First-principles data

crystal, symmetry, case, theory, remark, result
CaLaIr3Rh, R-3m, on the lattice of SrCaIr3Rh, LAK, -, density of states N(E) averaged over approximately E_F ± 0.4 eV 0.725 states/eV per atom
Bi2TaYO8, Cmmm, -, HSE06, -, density of states N(E) averaged over approximately E_F ± 0.4 eV 0.132 states/eV per atom
AlPdLu, Pnma, "under uniaxial strain of +3% in the [001] direction, other dimensions fixed", r2SCAN+SOC, -, density of states N(E) averaged over approximately E_F ± 0.4 eV 0.437 states/eV per atom
TaWMo2Se8, P-6m2, +3% biaxial strain in the (0001) plane, LDA, -, density of states N(E) averaged over approximately E_F ± 0.4 eV 0.211 states/eV per atom
SnPtTe4, Imma, -, SG4, doubtful, density of states N(E) averaged over approximately E_F ± 0.4 eV 0.471 states/eV per atom
Bi3Ba6Se2, I4/mmm, -, HSE06, -, density of states N(E) averaged over approximately E_F ± 0.4 eV 0.265 states/eV per atom
NiCoMo2Si2, F-43m, -, r2SCAN, -, density of states N(E) averaged over approximately E_F ± 0.4 eV 1.141 states/eV per atom
FeCs2F6, P-3m1, ISPIN = 1, TM, -, density of states N(E) averaged over approximately E_F ± 0.4 eV 0.925 states/eV per atom
InZn5Sc6, Cmmm, -, N12, -, density of states N(E) averaged over approximately E_F ± 0.4 eV 0.811 states/eV per atom
anticotunnite dimagnesium silicide, -, under 12 GPa pressure, r2SCAN+rVV10, -, density of states N(E) averaged over approximately E_F ± 0.4 eV 0.150 states/eV per atom
ordered NbMo2.5W2.5, P2/c, +0.5% (001) biaxial strain, HSE06, -, density of states N(E) averaged over approximately E_F ± 0.4 eV 0.372 states/eV per atom; E(ε) − E(0) 1.442 meV atom⁻¹; mean in-plane stress (negative in compression) 2.868 GPa
Nb2W2CN2, P1, -, HSE06, -, density of states N(E) averaged over approximately E_F ± 0.4 eV 0.236 states/eV per atom